Computed values

optPBE-vdW run on Co [P6/mmm], (0001) surface, 8.8 Å film finished: surface energy γ = 2.77 J/m^2 [experiment: Co (Fm-3m): mean surface energy = 2.282 J/m² (high temperature, near melting point)]
LDA run on CoCuAl (100) [P2₁/m], 11.5 Å film (remark: doubtful: it includes the strain energy of another functional's geometry) finished: surface energy γ = 2.26 J/m^2
WC run on ScHfAg (100) [Pnma], 9.5 Å film (remark: doubtful: it includes the strain energy of another functional's geometry) finished: surface energy γ = 1.72 J/m^2
r2SCAN run on Pd₂NiAu (11-20) [R-3m], 6.9 Å film finished: surface energy γ = 1.64 J/m^2
PET-OMat-S (machine-learned potential) run on Hf₁₀Ga₆C (11-20) [P-31m], 7.9 Å film finished: surface energy γ = 1.83 J/m^2
r2SCAN run on LiN3 [R-3m], (11-20) surface, 8.1 Å film finished: surface energy γ = 0.23 J/m^2
PBEsol run on Ge₃C (11-20) [R-3m], 5.4 Å film finished: surface energy γ = 0.53 J/m^2
r2SCAN run on YPd₂Sn₂ (100) [P4/nmm], 8.8 Å film finished: surface energy γ = 0.91 J/m^2
MACE-MPA-0 (machine-learned potential) run on Ga₃NPSb (010) [Cm], 7.5 Å film finished: surface energy γ = 0.41 J/m^2
PET-MAD-S 1.6 (machine-learned potential) run on TiNb₂Mo₃ (110) [P4/mmm], 9.0 Å film finished: surface energy γ = 2.56 J/m^2
r2SCAN+SOC run on Hf₂Si (10-10) [P-62m], 18.8 Å film finished: surface energy γ = 2.28 J/m^2
TM run on Cr₄Ga (101) [I4/m], 7.9 Å film (remark: doubtful: it includes the strain energy of another functional's geometry) finished: surface energy γ = 3.35 J/m^2